Simulation summary

Q: What does transition-state theory on rev-vdW-DF2//r2SCAN+rVV10 give for the reaction O-WF5* + glycol → O-WF4(OCH2CH2OH)* + HF (co-reactant's ligand exchange; following O-H* + WF6 → O-WF5* + HF; the grafted W is bonded to one O of the surface) on α-cristobalite SiO2(101) with a single-silanol surface concentration of 4.9 × 10¹⁴ cm⁻² (lateral cell size 1.63 nm²) (remark: r2SCAN+rVV10 missed its lab check on barriers)?
A: The common logarithm of the rate coefficient in s⁻¹ for reaction from the adsorbed state at T = 400 °C is 4.9.